DFT results

## the gas-phase reaction Ir(OAc)3 → Ir(OAc)2 + OAc
PBE0-D3(BJ) results
initial-state Ir-O bond length for the ligand that is lost: 2.060 Å
sum of Wiberg-Mayer bond orders to the leaving ligand: 0.86
Q$_{Bader}$(L), L = leaving ligand, reactant geometry: -0.49 e
electronic dissociation energy to unrelaxed fragments: 494 kJ/mol

## the gas-phase reaction Ir(acac)3 → Ir(acac)2 + acac, acac: acetylacetonato
PBE0-D3(BJ) results
initial-state Ir-O bond length for the ligand that is lost: 2.001 Å
sum of Wiberg-Mayer bond orders to the leaving ligand: 0.88
Q$_{Bader}$(L), L = leaving ligand, reactant geometry: -0.56 e
electronic dissociation energy to unrelaxed fragments: 559 kJ/mol

## the gas-phase reaction Ir(hfac)(C2H4)2 → Ir(C2H4)2 + hfac, hfac: hexafluoroacetylacetonato
PBE0-D3(BJ) results
initial-state Ir-O bond length for the ligand that is lost: 2.048 Å
sum of Wiberg-Mayer bond orders to the leaving ligand: 0.70
Q$_{Bader}$(L), L = leaving ligand, reactant geometry: -0.66 e
electronic dissociation energy to unrelaxed fragments: 573 kJ/mol